C4Te6 (P21/c) by PBEsol+D3(BJ) => calculated smallest direct gap 0.428 eV
Ti2ZrO6 (P-3m1) by HSE06 => calculated smallest direct gap 3.220 eV
PbPtO4 (I41md) by B3PW91 => calculated smallest direct gap 2.344 eV
Ga5H9 (I4mm), at 0.5 GPa by GW (G₀W₀@PBEsol) => calculated smallest direct gap 4.099 eV, median of the optical transition energies 7.058 eV
LaYO3 (P-6m2), +1.6% biaxial strain in the (0001) plane, other dimensions held by HSE06 => calculated smallest direct gap 3.512 eV, hole effective mass (harmonic mean over directions) 1.593 mₑ, strain energy 6.968 meV/atom, average of the two in-plane principal stresses (tension taken as positive) 3.553 GPa
Ba2MgS2Br2 (I4/mmm) by r2SCANh => calculated smallest direct gap 3.955 eV
CuAgSb2Se4 (Pmn21), at the lattice parameters of CuAgSb2S4 by HSE06 => calculated smallest direct gap 1.352 eV
C4H4O2 (P21) by r2SCAN+rVV10 => calculated smallest direct gap 3.942 eV
dolomite-type MgCdC2O6 (R-3) by TASK => calculated smallest direct gap 6.367 eV
t-ZrO2, under +2.25% shear between [001] and [110] by HSE06 => calculated smallest direct gap 5.838 eV, strain energy 0.525 meV/atom, shear component of the stress tensor 0.680 GPa [experimental value: ZrO2 (tetragonal, P42/nmc): smallest direct gap = 5.87 eV (film, nanostructure, 5 nm layers in Al2O3 nanolaminate, Al2O3 absorption subtracted, optical transmission and reflection)]
AuGaCl4 (P-1), at the lattice parameters of HgGaCl4 by HSE06+D3(BJ) => calculated smallest direct gap 3.520 eV
Cu2GaAlSe4 (Aem2), +3.6% biaxial strain in (001), no Poisson relaxation by HSE06 => calculated smallest direct gap 0.680 eV